Q: What does GGA-PBEsol give for LuAgS2 in I4_1/amd (+1.6% biaxial strain parallel to (100), zero out-of-plane strain)?
A: The CBM effective mass is 0.25 m_e.

Q: What does AM05 give for TiNbC2 in P4/mmm ((001) in-plane biaxial strain of +4.5%)?
A: The calculated bandgap is 0.00 eV.

Task: estimate the Stillinger-Weber (force field) result for Cd6S3SeTe2 in P3m1.
Answer: volume per atom 28.1 Å³ per atom

Q: What does GGA-PBEsol give for SiN2O7 in P6_3/m?
A: The volume per atom is 9.7 Å³ per atom.